crystal, space group, case, functional, remark, result
amorphous GaZnO_x (Ga/Zn = 1/1), -, "O atom (bonded to 3 Ga and 1 Zn at 1.81 to 2.32 Å), defect-free, quenched sample 1", r²SCAN, such values missed their lab check; a learned potential made the glass, oxygen-17 quadrupolar coupling C_Q -3.13 MHz; EFG asymmetry parameter η 0.43
bare W(110), -, "reaction Ru(tmm)(CO)3 → C7H5O3Ru* + H* (by C-H scission; Ru(tmm)(CO)3 = tricarbonyl(trimethylenemethane)ruthenium) at a full inhibitor layer of butylphosphonic acid (bound by BuPO3H2 → PC4H10O3* + ½ H2; 5.4 per nm²), 1.48 nm² cell, gas at 10 Pa", transition-state theory on rev-vdW-DF2//r2SCAN+rVV10, "not checked against measurements; from a constrained structure, not a true saddle; the final products' energy is unknown; the inhibitors move aside, over an unknown barrier; with estimated vibrations", "log10 of the site-normalized net reaction rate in s⁻¹ at 150 °C, with competing channels neglected -58.8; log10 of the site-normalized net reaction rate in s⁻¹ at 250 °C, with competing channels neglected -48.2; log10 of the site-normalized net reaction rate in s⁻¹ at 350 °C, with competing channels neglected -41.0"
molybdenum mononitride, No. 62, "titanium diffusing by the vacancy mechanism, on Mo's site, paired with a vacancy of Mo, axes b < c < a, rich limits set by the pure elements or spontaneous vacancies, ignoring other compounds", optB86b-vdW on r2SCAN geometries, "the same calculation in r2SCAN missed its lab check; the perfect host can distort, which makes this less sure; diffusion in real samples may be far faster", Q with thermal equilibrium vacancies (Mo-rich limit) 3.94 eV; Q with thermal equilibrium vacancies (N-rich limit) 2.87 eV
gaseous SnH2(OH), -, name: dihydrido(hydroxo)tin, ωB97X-D3(BJ), -, Hirshfeld charge of the tin atom 0.40 e; lowest partial atomic charge (Hirshfeld) on a lone hydrogen attached to the central tin -0.09 e; max. Hirshfeld charge per terminal H on central Sn -0.08 e; Hirshfeld charge on the OH ligand -0.23 e; unpaired spin population on tin from Hirshfeld analysis 0.72; lowest Hirshfeld atomic spin population of any monatomic H ligand on the central Sn 0.08
Al_2 on clean Ta-terminated θ-TaN(0001), -, lowest flat-lying form, GGA-PBEsol, -, "minimum Al-Al interatomic distance in the cluster 2.71 Å; d_min(Ta_surf) 2.68 Å; qB(cluster) 0.13 e; Hirshfeld-partitioned net spin moment on the supported cluster 0.0 μB; cluster–support adhesion energy, E_adh (gas-phase cluster fixed in the adsorbed geometry as reference, positive for binding) 6.74 eV"
clean (001)-oriented C54 TiSi2 surface, -, "surface Si atom (bonded to Si and 4 Ti, and to Ta of the adsorbate; level with the adsorbate-free surface's top heavy atom; one of 2 alike) beside reacted Ta(NtBu)(NEt2)3 (split into C12H29N3Ta (on Si and Ti) and C4H10N (on Si and Ti)), coverage 0.64 per nm²", r2SCAN+rVV10, "the thin slab distorts; the surface is metastable, as it has a lower form; other products may be lower", silicon–silicon bond length 2.49 Å; minimum Si–Ti bond length 2.58 Å; maximum bond distance r_max(Si–Ti) 2.81 Å; d(Si–Ta_ads) 2.72 Å
isolated neutral He–Kr diatomic system, -, "lowest electronic state found, classical scattering by the repulsive part of the potential, by centre-of-mass energy", scalar-relativistic CCSD(T), "the same calculation in r2SCAN missed its lab check on noble gases' repulsion below 80 eV; less sure, as one determinant describes the pair poorly", MTCS at 100 eV 1.64 Å²; MTCS at 300 eV 0.764 Å²; MTCS at 1000 eV 0.276 Å²; MTCS at 3000 eV 0.0969 Å²
Si–N scission reaction between F⁻ and a water-solvated silicon nitride cluster (Si(NHSiH3)2(OH)-NHSiH3), -, "3 further explicit waters, etchant at 1 mol/L, associative path", LC-ωPBE-D3(BJ)/SMD//B3LYP-D4, "this method missed its lab check; in ωB97M-V/SMD it lies below a neighboring minimum, so is no barrier from that side", "ΔG of TS2 vs. separated reactants (H transfer, 25 °C) 68.3 kJ/mol; Gibbs energy ΔG at 25 °C of transition state 3 (silicon–nitrogen bond cleavage accompanied by hydrogen transfer) referenced to infinitely separated reactants 74.4 kJ/mol"
wurtzite GaN containing 8.33 at.% antimony relative to total cations, -, "stress-free, one quasi-random Ga44Sb4N48 cell, single domain", HSE, the same calculation in r2SCAN+rVV10 missed its lab check, "d33 0.8 pm/V; d31 -0.3 pm/V; d15 -3.0 pm/V; substrate-clamped piezoelectric response d33,f along c 0.60 pm/V"
amorphous Al2O3 with an OH coverage of 7.2 nm⁻², -, "etch step *Al + *OH + HF(g) + H2O(g) → *Al-F + H2O(g) + H2O(g) (HF turning OH into H2O, with H2O as the proton's relay), 1.11 nm² cell", transition-state theory on RPBE//r2SCAN+rVV10, "not checked against measurements; a lower path may exist; one patch of a glass that a learned potential made; the products lie above the transition state; the surface is metastable, as it has a lower form", log10(k/s⁻¹) from the adsorbed state at 25 °C 5.8; log10(k/s⁻¹) from the adsorbed state at 250 °C 8.7; log10(k/s⁻¹) from the adsorbed state at 600 °C 10.2
an extra Au atom in amorphous As2Se3, -, "charge +1, Fermi level at mid-gap, mean over cells' lowest sites", PBEsol on r2SCAN geometries, not checked against measurements; a learned potential made the glass; the guest binds to a flaw of the glass in some cells, E_sol (ref. bulk Au) 0.15 eV; E_sol (ref. free Au atom) -3.59 eV
gas-phase dissociative electron attachment e⁻ + WCl5(NHMe) → WCl4(NHMe) + Cl⁻, -, -, B2GP-PLYP-D3(BJ)//ωB97X-D3(BJ), not checked against measurements, 0 K thermochemical threshold energy -1.27 eV